DFT results

(101)-oriented NiRuSi4 surface in P4/mmm, No. 123, 12.7 Å film | DFT-r2SCAN (remark: doubtful: it includes the strain energy of another functional's geometry) | surface energy per unit area 1.07 J/m2
Fe2Ni3 in C2/m, (100) surface, 7.1 Å film | DFT (LDA) | surface energy per unit area 3.02 J/m2
(100)-oriented MoNb surface in Cmmm, No. 65, 9.7 Å film | PET-OMAD-S (machine-learned potential) | surface energy per unit area 3.11 J/m2
Cd3SSe2 in Imm2, (010) surface, 12.7 Å film | Stillinger-Weber (force field) | surface energy per unit area 0.80 J/m2
(11-20)-oriented Ga2S3 surface in R-3c, No. 167, 12.4 Å film | PW91 (remark: doubtful: it includes the strain energy of another functional's geometry) | surface energy per unit area 0.17 J/m2
(11-20)-oriented YKS2 surface in R-3m, No. 166, 8.1 Å film | revPBE (remark: doubtful: it includes the strain energy of another functional's geometry) | surface energy per unit area 0.53 J/m2
(110)-oriented anatase-type SnO2 surface in I4_1/amd, No. 141, 4.3 Å film | CHGNet 0.3.0 (machine-learned potential) | surface energy per unit area 1.17 J/m2
(11-20)-oriented GaCuOS surface in P3m1, No. 156, 3.5 Å film | revPBE (remark: doubtful: it includes the strain energy of another functional's geometry) | surface energy per unit area -0.16 J/m2